First-principles data

compound	symmetry	case	functional	remark	density of electronic states g(E) within roughly 0.2 eV on either side of the Fermi level [states/eV per atom]
Ru3 Ti2 Y1	P4/mmm	(110) facet, 6.6 Å thick layer	GGA-PBEsol	doubtful	1.016